First-principles data

When CsGaS2-mC16 is calculated with G0W0@r2SCAN, the theoretical smallest vertical QP gap minus fundamental QP gap (G₀W₀ without e–h interaction) is 0.05 eV. When tetragonal MgGa2SiP4 (#121) is calculated with G0W0@r2SCAN, the theoretical smallest vertical QP gap minus fundamental QP gap (G₀W₀ without e–h interaction) is 0.00 eV. We ran G0W0@r2SCAN on tetragonal Mg5O4Te (#113) and found that its theoretical smallest vertical QP gap minus fundamental QP gap (G₀W₀ without e–h interaction) is 0.03 eV. We ran G0W0@r2SCAN on tetragonal Mg4Te3Se (#115) and found that its theoretical smallest vertical QP gap minus fundamental QP gap (G₀W₀ without e–h interaction) is 0.00 eV.